DFT results

Q: What does HSE06 give for the (0 1 $\bar{1}$) face of Cu$_2$InAlSe$_3$S (P1, no. 1) (outermost layer Cu, subsurface S, from the bulk band edges)?
A: The ionization potential is 5.79 eV.

Q: What does r2SCAN with HSE06 band edges give for the Li$_{\mathrm{i}}$ defect in celestine (SrSO$_4$) (under the most favorable growth conditions for the defect) (remark: further charges may be stable)?
A: The formation energy with Fermi level at valence band top (charge +1) is -3.28 eV.

Task: estimate the r2SCAN result for the (1 0 1) face of ThCo$_2$Sn$_2$ (P4/nmm, no. 129) (outermost layer Th, subsurface CoSn).
Answer: tensile surface stress averaged over directions 1.3 N/m

Q: What does HSE06 give for the Cl$_{\mathrm{i}}$ defect in bixbyite In$_2$O$_3$ (remark: further charges may be stable)?
A: The transition level above valence band (+3/+1) is 0.46 eV, the transition level below conduction band (+3/+1) is 2.13 eV, the transition level above valence band (+1/-1) is 1.72 eV and the transition level below conduction band (+1/-1) is 0.88 eV.